PBEsol, quasi-harmonic to first order run on PrPd2Hg4Tl3 [I4/mmm] finished: mean linear thermal expansivity at 300 K calculated with the PBEsol functional = 18.3 10⁻⁶/K, average Grüneisen parameter at 300 K (PBEsol) = 2.10, αV BT (300 K, PBEsol) = 3.67 MPa/K
PBEsol, quasi-harmonic to first order run on Ca3Zn4Ga7 [Immm] finished: mean linear thermal expansivity at 300 K calculated with the PBEsol functional = 22.2 10⁻⁶/K, average Grüneisen parameter at 300 K (PBEsol) = 1.83, αV BT (300 K, PBEsol) = 3.95 MPa/K
PBEsol, quasi-harmonic to first order run on GaP finished: mean linear thermal expansivity at 300 K calculated with the PBEsol functional = 5.1 10⁻⁶/K, mean linear CTE (300–1000 K, PBEsol) = 5.9 10⁻⁶/K, average Grüneisen parameter at 300 K (PBEsol) = 0.71; vs experimental value: linear thermal expansion coefficient = 5.3 10⁻⁶/K (zincblende, 300 K), Grüneisen parameter = 0.76 (high-temperature value, thermal expansion)
PBEsol, quasi-harmonic to first order run on CaPtAs [P6_3/mmc] finished: mean linear thermal expansivity at 300 K calculated with the PBEsol functional = 11.8 10⁻⁶/K, mean linear CTE (300–1000 K, PBEsol) = 12.2 10⁻⁶/K, average Grüneisen parameter at 300 K (PBEsol) = 1.31